Calculated properties

Within r2SCAN, diindium pentatelluride in I4/m (remark: doubtful) is found to have a me* of 0.32 m_e.

Within PBEsol, YScCO in P63mc is found to have a me* of 0.78 m_e.

ilmenite-type calcium metaplumbate in R-3 was studied in LDA, where its me* equals 0.34 m_e.

Within r2SCAN, strontium carbonate in P21/m is found to have a me* of 1.25 m_e.

Within HSE06, MgCd4S3Te2 in R3m is found to have a me* of 0.17 m_e.

K2TeBr4 in I4/mmm was studied in HSE06, where its me* equals 0.57 m_e.

Rb2NaAgTiTe4 in C222 was studied in r2SCAN, where its me* equals 1.28 m_e.

Pb2Zn2STe2Se in Pm was studied in r2SCAN, where its me* equals 0.26 m_e.

Within PBEsol, alpha-sodium cobalt oxide is found to have a me* of 1.06 m_e.

Mg2HgZn3O6 in P3m1 was studied in r2SCAN (remark: doubtful: the gap is so narrow that the bands may be inverted), where its me* equals 0.20 m_e.

Within r2SCAN+D3(BJ), Ca2Ga2S5 in P-3m1 is found to have a me* of 0.23 m_e.

AuCuIn2Te4 in I-42m was studied in HISS, where its me* equals 0.07 m_e.

KLi2Ag2NBr2 in R-3m was studied in r2SCAN, where its me* equals 0.30 m_e.

Within LDA, copper germanium sulphide in Cmc21 is found to have a me* of 0.11 m_e.

wurtz-stannite AgCd2GaSe4 in Pmn21 was studied in HSE06, where its me* equals 0.11 m_e.

Within r2SCAN, CsRb3C4N4 in Fmm2 (remark: doubtful) is found to have a me* of 1.18 m_e.